First-principles data

Pd3As2S8 (P-3m1) by r²SCAN+rVV10 and r²SCAN -> wavenumber ν̃ of the most intense IR line 515 cm^-1, integrated intensity of the strongest infrared absorption band 1018 km/mol, total infrared absorption intensity 1643 km/mol, maximum polar LO phonon wavenumber 536 cm^-1
alpha-platinic oxide (P-3m1) by r²SCAN+rVV10 and r²SCAN -> wavenumber ν̃ of the most intense IR line 562 cm^-1, integrated intensity of the strongest infrared absorption band 1467 km/mol, total infrared absorption intensity 1500 km/mol, maximum polar LO phonon wavenumber 651 cm^-1
Cs2WSe4 (Pnma) by r²SCAN+rVV10 and r²SCAN -> wavenumber ν̃ of the most intense IR line 315 cm^-1, integrated intensity of the strongest infrared absorption band 154 km/mol, total infrared absorption intensity 557 km/mol, maximum polar LO phonon wavenumber 328 cm^-1
SrZrSi3O9 (P-6c2) by r²SCAN -> wavenumber ν̃ of the most intense IR line 925 cm^-1, integrated intensity of the strongest infrared absorption band 3411 km/mol, total infrared absorption intensity 12122 km/mol, maximum polar LO phonon wavenumber 1123 cm^-1